We ran r2SCAN+rVV10 on monoclinic Rb2BiPuTe4 [P2/m, monoclinic] and found that its nearest-neighbour bond length d(Pu–Te) is 3.16 Å, its nearest-neighbour bond length d(Bi–Te) is 3.17 Å and its nearest-neighbour bond length d(Rb–Te) is 3.63 Å. We ran r2SCAN on mu-Nb6Co7 [R-3m] and found that its volume is 13.9 Å³ per atom. When tetragonal Ca5Ge3F [I4/mcm, tetragonal] is calculated with r2SCAN, the number of 4s electrons per germanium atom in filled states is 1.7, the band center ε_4s − EF of occupied Ge states is -7.59 eV, the number of 4p electrons per germanium atom in filled states is 4.1, the band center ε_4p − EF of occupied Ge states is -1.35 eV, the number of 2p electrons per fluorine atom in filled states is 5.8 and the band center ε_2p − EF of occupied F states is -7.32 eV. When orthorhombic Ba2YCr3O7 [Pmmm, orthorhombic] is calculated with r2SCAN+U, the maximum sphere-projected spin moment is 2.81 μ_B.